Calculated properties

## orthorhombic Ru2IrAg [Pmm2, orthorhombic], -0.5% biaxial strain in the (001) plane
DFT (LDA) results
mean density of states in a window of roughly ±0.4 eV centred on E_F: 1.125 states/eV per atom

## orthorhombic ordered ReSe1.5Te0.5 [Pmn21, orthorhombic]
DFT (LDA) results
mean density of states in a window of roughly ±0.4 eV centred on E_F: 0.754 states/eV per atom

## monoclinic Hf2WTiO8 [Pm, monoclinic], -0.8% biaxial strain in the (001) plane
DFT-PBEsol results
mean density of states in a window of roughly ±0.4 eV centred on E_F: 0.372 states/eV per atom
maximum site-projected spin moment: 0.000 μ_B
elastic strain energy: 1.117 meV per atom
mean in-plane normal stress in the tension-positive convention: -2.153 GPa

## trigonal ordered KGaS0.25Se1.75 [P3m1, trigonal], at 2 GPa
PBE+D3(BJ) results
mean density of states in a window of roughly ±0.4 eV centred on E_F: 0.820 states/eV per atom

## Sb2PI [P3m1], at 4.5 GPa
PBE+D3(BJ) results
mean density of states in a window of roughly ±0.4 eV centred on E_F: 0.392 states/eV per atom

## monoclinic Ta2NbC3 [C2/m, monoclinic], +2.4% uniaxial strain along [001], other dimensions held
DFT-PBE results
mean density of states in a window of roughly ±0.4 eV centred on E_F: 0.344 states/eV per atom
elastic strain energy: 10.66 meV per atom
tension-positive uniaxial stress: 13.21 GPa

## trigonal TaSi5C5Sn [P3, trigonal]
DFT-r2SCAN results
mean density of states in a window of roughly ±0.4 eV centred on E_F: 0.225 states/eV per atom

## trigonal ordered Sn0.25Si1.75GeC [P3m1, trigonal], at 20 GPa
DFT-PBEsol results
remark: doubtful: the cells may differ in a second way, such as a distortion that only some of them made, so their differences needn't come from the stated change
mean density of states in a window of roughly ±0.4 eV centred on E_F: 0.272 states/eV per atom

## hexagonal AlBSb2 [P-6m2, hexagonal]
DFT (LDA) results
mean density of states in a window of roughly ±0.4 eV centred on E_F: 0.434 states/eV per atom

## orthorhombic In6SbBi5 [Pmm2, orthorhombic], +2% biaxial strain in the (001) plane
DFT-PBE results
remark: doubtful
mean density of states in a window of roughly ±0.4 eV centred on E_F: 0.347 states/eV per atom

## HfNbSi2C4 [P3m1]
optB88-vdW results
mean density of states in a window of roughly ±0.4 eV centred on E_F: 0.273 states/eV per atom

## tetragonal Nb3ZrO8 [I-42m, tetragonal], +1.5% biaxial strain in the (110) plane
DFT-PBE results
remark: doubtful: the cells may differ in a second way, such as a distortion that only some of them made, so their differences needn't come from the stated change
mean density of states in a window of roughly ±0.4 eV centred on E_F: 0.641 states/eV per atom